DFT results

According to HSE, a substitutional chlorine impurity at the oxygen site in monoclinic ZrO2 (charge +2, spin 1/2, on the O site with 3 Zr at a mean 2.09 Å, about C1 symmetry, nucleus: Zr with 6 O at 2.03 to 2.20 Å and 1 Cl at 2.48 Å, 4.2 Å from the atom with the most spin) (remark: this charge is never the stable one) has a ⁹¹Zr quadrupole coupling constant CQ of -30.5 MHz, a ηQ of 0.82, a spin-up minus spin-down electron count in the atom's Voronoi cell of 0.000 electrons and a Nd↑ − Nd↓ in the atom's PAW sphere of -0.001 electrons.
At the PBEsol on HSE06 geometries level, a substitutional copper impurity at the hafnium site in ordered Hf0.5Zr0.5O2 in Pc (polar orthorhombic phase, Hf and Zr in alternate (001) planes, charge +2, spin 3/2, about C1 symmetry, nucleus: Zr with 7 O at 2.02 to 2.27 Å, 4.8 Å from the atom with the most spin) (remark: not checked against measurements; a lower, rearranged state exists) shows a ⁹¹Zr quadrupole coupling constant CQ of -37.0 MHz.
At the PBEsol on HSE06 geometries level, a missing zirconium atom in zircon-type ZrSiO4 (charge +1, spin 1/2, about C1 symmetry, nucleus: Zr with 8 O at 2.09 to 2.30 Å, 4.21 Å from the atom with the most spin) (remark: the state is in doubt) shows a ⁹¹Zr quadrupole coupling constant CQ of -26.4 MHz and a spin-up minus spin-down electron count in the atom's Voronoi cell of 0.000 electrons.